Computed values

Crystal & System & Functional & Remark & Result \\
\hline
addition MoOCl$_{3}$(g) + NH$_{3}$(g) → Mo(NH$_{2}$)(OH)Cl$_{3}$(g) & - & CCSD(T)//ωB97X-D3(BJ) & not checked against measurements; its basis overbinds saddles with such heavy atoms, so the barrier is probably too low & enthalpic barrier at 298 K from infinitely separated reactants along the doublet reaction path 105.8 kJ mol⁻¹ \\
gas-phase reaction TeH(NiPr2) → TeH(NHiPr) + propene & - & ωB97M(2)//PBE0-D3(BJ) & not checked against measurements & ΔH^‡(298 K), single step 268.9 kJ mol⁻¹ \\
the gas-phase reaction Ir(acac)(chd) + H2 → IrH(chd) + Hacac & acac: acetylacetonato, chd: 1,3-cyclohexadiene & PBE0-D3(BJ)//ωB97M-V & not checked against measurements; the saddle lies below the separated products; oxidative addition wasn't searched & one-step activation enthalpy at 298 K relative to the separated reactants 99.2 kJ mol⁻¹ \\
gas-phase silyl group transfer between CuCl and SiH$_{2}$Cl$_{2}$ producing Cu(SiHCl$_{2}$) and HCl & - & r2SCAN-D4//ωB97X-D3(BJ) & not checked against measurements; the saddle lies below the separated products & activation enthalpy at 298 K relative to the separated reactants on the singlet surface 23.5 kJ mol⁻¹ \\